With harmonic transition-state theory on RPBE//rev-vdW-DF2, we obtain for the reaction Rh(cod)* → Rh(cyclo[CH2CH2CHCHCH2CHCHCH])* + H* on Rh(211) (cod: 1,5-cyclooctadiene) a log10 k_fwd (s⁻¹) at 200 °C of 6.5, a log10 k_fwd (s⁻¹) at 300 °C of 7.5, a log10 k_fwd (s⁻¹) at 400 °C of 8.2 and a log10 of the reverse rate constant in s⁻¹ at 300 °C, per site at unit coverages of 6.7.

Calculations on the hcp Ru(0001) / Mo-terminated W5Si3-type Mo5Si3(110) junction (listed from the bottom up, matched at 16:3 surface cells, strained by up to 1.3%, each crystal's close-packed rows turned from the last one's by 9°) with r2SCAN meta-GGA (remark: an idealized interface; a lower structure may exist) yield a net charge per unit area of the bottom Ru from Bader analysis of -5.4 e/nm² and a Bader-partitioned net charge per unit area of the upper Mo5Si3 of 5.4 e/nm².

Calculations on the transition state in the aqueous cleavage of the Al-O bond of Al(OH)2(H2O)-OAl(OH)2(H2O) (a cluster model of Al2O3) by water (helped by NH3) (3 further explicit waters, etchant at 1 mol/L, hydrolysis; at this point: Al-O breaks) with ωB97M-V/SMD//B3LYP-D4 yield an Al(central)–O(leaving) Wiberg index of 0.14, an intrinsic atomic orbital partial charge on the central aluminum atom of 1.51 e and an IAO charge on the leaving O of -0.92 e.

Calculations on SiMe3Cl adsorbed on bare monoclinic HfO2(001) (coverage 0.95 per nm², intact) with RPA@PBEsol//r2SCAN+rVV10 (remark: not checked against measurements; the surface is metastable, as it has a lower form; at best metastable, as a reacted form is lower in r2SCAN+rVV10; a bond of the surface opens) yield an adsorption energy (negative if bound) of -1.25 eV.

Calculations on the reaction Sc(C2H5)Cp2* → Sc(C2H4)Cp2* + H* on Al/Sc-terminated Al3Sc(111) with rev-vdW-DF2 yield a TS C···H distance (bond cleavage) of 1.70 Å, a TS imaginary mode frequency with a frozen slab (absolute value) of 735 cm-1, a net atomic Bader charges summed over the adsorbate in the transition state of -0.46 e and a zero-point energy contribution to the forward activation barrier of -0.16 eV.

Calculations on an isolated slab with 6 metal-atom layers built from bulk P21/c Hf0.5Zr0.5O2 in the (001) orientation (Hf and Zr in alternate planes, with 4 H2O taken up on each face per 27 Å² cell) with HSE06 on r2SCAN+rVV10 geometries (remark: not checked against measurements) yield a ΔE vs. bulk m-phase (P21/c) and free H2O at 0 K of -163.3 meV per cation and a ΔE_bulk of the parent phase relative to the m-phase (P21/c) of 0.1 meV per cation.

Calculations on a surface Si atom (bonded to 4 O; 2.4 Å below the surface's top heavy atom; one of 4 alike) of (101) surface of α-cristobalite SiO2 with NH2 at a coverage of 4.9 nm⁻² with PBEsol ΔSCF on r2SCAN+rVV10 geometries (remark: its lab check passed, but had no case like this; one of several forms of this termination; the surface is metastable, as it has a lower form) yield a Si 2p3/2 core ionization energy (vacuum-level reference, calibrated using one measured peak) of 106.89 eV and a binding energy offset of the silicon 2p3/2 photoemission peak from the substrate's own peak of 0.09 eV.

With rev-vdW-DF2, we obtain for splitting of chemisorbed AlHI into adsorbed AlH and an iodine adatom on Al-terminated Al3Ti(110) a TS Al···I distance (bond cleavage) of 3.19 Å, a TS imaginary mode frequency with a frozen slab (absolute value) of 26 cm-1, a net atomic Bader charges summed over the adsorbate in the transition state of -0.68 e and a zero-point energy contribution to the forward activation barrier of -0.02 eV.

With RPBE on rescaled rev-vdW-DF2 geometries, we obtain for the N_Si defect 4.9 Å beneath the Ni/Si-terminated (111) surface of NiSi (axes b < a < c) (remark: the same calculation in rev-vdW-DF2 missed its lab check on pure metals) a ΔE_sub (N from NH3(g) − 3/2 H2(g), Si to Si(s)) of 4.10 eV.

With HSE06 on r2SCAN geometries, we obtain for an H atom (neighbours Ga at 1.59 Å (which has 3 O), Ga at 1.90 Å (5 O); nearest O at 2.58 and 2.66 Å) at an O vacancy holding one H (charge 0; as H on metal; the missing O was bonded to 3 Ga; nearest metals Ga at 1.8 Å, Ga at 2.0 Å, Ga at 2.1 Å, Ga at 3.2 Å and Ga at 3.4 Å) in amorphous gallium zinc oxide with an atomic Ga:Zn ratio of 5:1 (remark: a learned potential made the glass; it may ionize in a larger cell; this form is never the stable one in HSE06) a spin-up minus spin-down s-electron count in the atomic PAW sphere of 0.008 electrons.

With r2SCAN+rVV10//rev-vdW-DF2, we obtain for MoO2(HBr)NBr adsorbed on the Mo/N-terminated (001) surface of β-Mo2N (remark: the same calculation in rev-vdW-DF2 missed its lab check) a ΔE_form, energy zero set by solid Mo and HBr, NH3, H2O and H2 gases of -4.53 eV.

With rev-vdW-DF2, we obtain for cyclo[C(C)CCHC(CC)CHCH] adsorbed on Ru(0001) precovered with 9.8 O per nm² (1.02 nm² cell) (remark: the layer rearranges into a higher form than its reference, and a lower one may exist) a net Bader charge of the adsorbate of -0.97 e, a work function change upon adsorption, ΔΦ of -1.14 eV and a highest adsorbate normal-mode frequency (harmonic approximation) of 3106 cm-1.

With HSE06 hybrid DFT, we obtain for aluminum incorporated on the silicon sublattice in 4H-SiC (4H polytype, charge 0, spin 1/2, on the hexagonal site of Si, about C1 symmetry, nucleus: Si with 4 C at 1.86 to 1.90 Å, 4.83 Å from the atom with the most spin) (remark: the cell is far too small for this state; sensitive to the k-mesh; the isotropic part lacks core polarization) a weakest principal silicon-29 hyperfine coupling of 8.74 MHz, an intermediate-magnitude principal value of the ²⁹Si hyperfine tensor of 14.0 MHz and a largest-magnitude principal component of A(²⁹Si) of 14.5 MHz.

Calculations on the isolated neutral He–Ni diatomic system (lowest electronic state found, relative to the separate atoms) with scalar-relativistic ωB97M-V (remark: not checked against measurements) yield an E_int at R = 1.2 Å of 2.712 eV, an E_int at R = 1.3 Å of 1.778 eV, an E_int at R = 1.4 Å of 1.239 eV, an E_int at R = 1.5 Å of 0.914 eV, an E_int at R = 1.6 Å of 0.665 eV and an E_int at R = 1.8 Å of 0.410 eV.

With LAK on r2SCAN geometries, we obtain for an In atom (neighbours O at 2.03, 2.10, 2.11 and 2.13 Å; nearest metal Zn at 2.99 Å; 2.29 Å from the defect) at an O vacancy (charge +1; the missing O was bonded to 3 In; nearest metals In at 2.1 Å, In at 2.3 Å, In at 3.0 Å, Zn at 3.4 Å and Zn at 3.4 Å) in amorphous 3:1:2 indium-gallium-zinc oxide (remark: not checked against measurements; a learned potential made the glass; it may ionize in a larger cell; the isotropic part lacks core polarization; this form is never the stable one in HSE06) an A_iso(¹¹⁵In) of 383 MHz, a principal ¹¹⁵In hyperfine coupling constant of least magnitude of 364 MHz, a ¹¹⁵In A-tensor principal value (middle by absolute value) of 369 MHz and a principal hyperfine parameter A_ii of ¹¹⁵In (largest in magnitude) of 414 MHz.

Calculations on vacancies created by randomly removing N atoms in Ta2N (#164) (3.0 per 100 lattice sites, or 9% of the N sites) with DFT (PBEsol) yield a calculated density of 15.8 g/cm^3 and a volumetric strain with respect to the ideal crystal with an equal number of sites (error bar of at least 0.5 percentage points) of -0.7 %.

With ωB97M-V//ωB97X-D3(BJ), we obtain for gaseous NiOI (name: iodooxonickel) (remark: spin-contaminated) a contribution of iodine 5p atomic orbitals to the molecular orbital that loses an electron on vertical ionization of 96 % and an RMS radius of the orbital vacated by vertical ionization of 1.5 Å.

With RPBE//rev-vdW-DF2, we obtain for Ta2Si (I4/mcm) (remark: not checked against measurements) a harmonic formation free energy at 200 °C of -0.529 eV per atom, a harmonic formation free energy at 300 °C of -0.524 eV per atom and a harmonic formation free energy at 400 °C of -0.520 eV per atom.

With HSE06 on r2SCAN geometries, we obtain for an O atom (bonded to 2 In and 2 Zn at 1.89 to 2.21 Å) in a-InGaZnO4 at a low density of 5.53 g/cm³ (defect-free, quenched sample 5) (remark: such values missed their lab check; a learned potential made the glass) a ¹⁷O quadrupole coupling C_Q (eQV_zz/h) of 1.71 MHz.

Calculations on the Σ83 (735)[11-2] symmetric tilt grain boundary in rock-salt TiN with LAK + Landauer transport (remark: the same calculation in r2SCAN missed its lab check on pure metals' clean boundaries) yield a specific resistance of 1.17 fΩ m², a mean electron reflectivity of 60.3 % and an areal Landauer conductance of 0.5143 ×10¹⁵ S/m².

Calculations on the gas-phase dissociative ionization e⁻ + Hf(EtCp)(NMe2) → Hf(EtCp)⁺ + NMe2 + 2 e⁻ with PBE0-D3(BJ)//ωB97X-D3(BJ) (remark: not checked against measurements; a ground state's spin is unsure) yield a thermochemical threshold at 0 K of 9.52 eV.

Calculations on the initial uptake of (2,4-dimethylpentadienyl)(ethylcyclopentadienyl)ruthenium after the inhibitor ethanol (100 Pa; a layer with a one-molecule gap in each cell wherever it stays) on adsorbate-free TiN(100) paired with non-crystalline SiO2 bearing 4.1 OH per square nanometre (precursor at 10 Pa) with transition-state theory on optB88-vdW//r2SCAN+rVV10 (no better than guessing on published processes) (remark: r2SCAN+rVV10 missed its lab check on sticking probabilities; first steps on ideal surfaces, not a film's selectivity; one patch of a glass that a learned potential made; the limits are for a further step that takes 1 s or no time; the slab has a lower form; this approach missed its lab check on selectivity; uptake on SiO2 is rough; uptake on TiN(100) is rough) yield a lower bound on log10 of the TiN(100):SiO2 uptake-rate ratio at 150 °C of -46.5 and an upper limit of lg(R_TiN(100)/R_SiO2) at T = 150 °C of -42.3.

With r2SCAN ΔSCF on HSE06 geometries, we obtain for a Si atom (bonded to 1 O at 1.66 Å and 3 Si at 2.35 to 2.38 Å; 0.9 Å into the Si from the interface) in a stack of SiO2 on Si(111) (model 2) (remark: atoms' shifts narrowly missed their lab check; one small model of the interface; the frozen core made Si's shifts 12% too large in test molecules) a Si 2p binding energy shift relative to the average inside the Si layer of 0.95 eV.

With ωB97M-V/SMD//B3LYP-D4 with 12 explicit outer waters plus a DLPNO-CCSD(T) correction found without them, we obtain for the aqueous equilibrium [Y(HO2)2(H2O)5]⁺ + HO2⁻ ⇌ [Y(HO2)3(H2O)3] + 2 H2O (ligand, in any protonation state: peroxide) (remark: the same calculation in ωB97M-V/SMD missed its lab check; the method's mean absolute error on like measurements is 2.3 log units) a common logarithm of the equilibrium binding constant at 25 °C of 6.8.